{"compound": "monoclinic Al3 Cu8(100) surface", "space_group": "#12", "system": "4.0-Å-thick slab", "method": "HSE", "remark": "doubtful: it includes the strain energy of another functional's geometry", "E_surf [J m-2]": 1.67}
{"compound": "tetragonal Cu5 Pt4(100) surface", "space_group": "#139", "system": "11.8-Å-thick slab", "method": "HSE", "remark": "doubtful: it includes the strain energy of another functional's geometry", "E_surf [J m-2]": 1.78}
{"compound": "orthorhombic Au2 Cu1(100) surface", "space_group": "#62", "system": "8.3-Å-thick slab", "method": "optPBE-vdW", "remark": "doubtful: it includes the strain energy of another functional's geometry", "E_surf [J m-2]": 1.11}
{"compound": "orthorhombic F1 H2 K3(100) surface", "space_group": "#71", "system": "9.7-Å-thick slab", "method": "r²SCAN", "E_surf [J m-2]": 0.38}
{"compound": "hexagonal Ga6 Sc1 Y2(10-10) surface", "space_group": "#191", "system": "6.3-Å-thick slab", "method": "MACE-MPA-0 (machine-learned potential)", "E_surf [J m-2]": 1.14}
{"compound": "monoclinic Ca2 Rh2 Sb1(100) surface", "space_group": "#15", "system": "4.8-Å-thick slab", "method": "optPBE-vdW", "remark": "doubtful: it includes the strain energy of another functional's geometry", "E_surf [J m-2]": 1.15}
{"compound": "monoclinic Ru6 Ta5 Zr1(001) surface", "space_group": "#10", "system": "13.6-Å-thick slab", "method": "PET-MAD-S 1.6 (machine-learned potential)", "E_surf [J m-2]": 2.48}
{"compound": "orthorhombic In1 Mg1 Sr3(001) surface", "space_group": "#63", "system": "5.8-Å-thick slab", "method": "PET-OMAD-S (machine-learned potential)", "E_surf [J m-2]": 0.38}
{"compound": "rhombohedral Bi1 In1 Se2(11-20) surface", "space_group": "#160", "system": "8.4-Å-thick slab", "method": "PET-OMat-S (machine-learned potential)", "E_surf [J m-2]": 0.23}
{"compound": "BaSr2Zn", "space_group": "P4/mmm", "system": "(110) surface, 11.2 Å film", "method": "HSE", "remark": "doubtful: it includes the strain energy of another functional's geometry", "E_surf [J m-2]": 0.36}
{"compound": "hexagonal Ca1 Cu2 Ge1(10-10) surface", "space_group": "#194", "system": "7.1-Å-thick slab", "method": "LDA", "remark": "doubtful: it includes the strain energy of another functional's geometry", "E_surf [J m-2]": 1.36}
{"compound": "hexagonal Ge1 La2 Ni2 Si1(11-20) surface", "space_group": "#187", "system": "4.1-Å-thick slab", "method": "GGA-PBEsol", "E_surf [J m-2]": 1.43}
{"compound": "CsTlCu2Cl4", "space_group": "I222", "system": "(100) surface, 7.4 Å film", "method": "LDA", "remark": "doubtful: it includes the strain energy of another functional's geometry", "E_surf [J m-2]": 0.16}
{"compound": "tetragonal Hg1 Mg2 Se4 Zn1(100) surface", "space_group": "#121", "system": "11.9-Å-thick slab", "method": "N12", "remark": "doubtful: it includes the strain energy of another functional's geometry", "E_surf [J m-2]": 0.62}
{"compound": "K2IrBr6", "space_group": "C2/m", "system": "(001) surface, 17.8 Å film", "method": "TM", "remark": "doubtful: it includes the strain energy of another functional's geometry", "E_surf [J m-2]": 0.13}
{"compound": "orthorhombic Cs1 I3 Pb1(100) surface", "space_group": "#63", "system": "9.4-Å-thick slab", "method": "HSE", "E_surf [J m-2]": 0.12}